Within rev-vdW-DF2, a 3-atom Rh cluster on Si(111), with one CH3 on each top Si atom (lowest form found, unreacted with the surface) (remark: the same calculation in r2SCAN+rVV10 missed its lab check; may include a change of the surface itself; an atom lies within the surface; includes the cost of raising sunken adatoms to the surface; rests on an intact structure that is metastable against reacting with the surface) is found to have a reaction energy for cluster(N) → cluster(N−1) + isolated adatom, all adsorbed of -1.41 eV.
An O atom (neighbours Ga at 1.96 Å (which has 4 O), In at 2.11 Å (5 O), In at 2.16 Å (5 O), In at 2.65 Å (6 O); 1.96 Å from the defect) at an O vacancy (charge +2; the missing O was bonded to 3 In and 1 Ga; nearest metals In at 2.2 Å, In at 2.3 Å, In at 2.4 Å, Ga at 2.4 Å and In at 3.1 Å) in amorphous indium gallium zinc oxide with an atomic ratio of In:Ga:Zn = 4:1:1 was studied in r²SCAN (remark: such values missed their lab check; a learned potential made the glass), where its nuclear quadrupole coupling constant C_Q of ¹⁷O equals 3.40 MHz and its quadrupolar asymmetry equals 0.55.